{"formula": "LiTaOsSi", "sg": "F-43m, cubic", "case": "temperature: 300", "xc": "r2SCAN meta-GGA", "r2SCAN-BTE phonon thermal conductivity at room temperature, maximised over all directions [W/(m K)]": 27.36, "mean κ_lat at room temperature with no phonon–isotope scattering (r2SCAN phonon BTE) [W/(m K)]": 27.71, "four-phonon scattering fraction for heat-carrying modes at room temperature from the Boltzmann transport equation with r2SCAN [%]": 3.3, "MFP below which phonons contribute 50% of κ_lat at room temperature (r²SCAN, BTE) [nm]": 86.0, "κ_L along a at room temperature (BTE, r2SCAN) [W/(m K)]": 27.36, "b-axis lattice thermal conductivity at room temperature from the Boltzmann transport equation with r2SCAN [W/(m K)]": 27.36}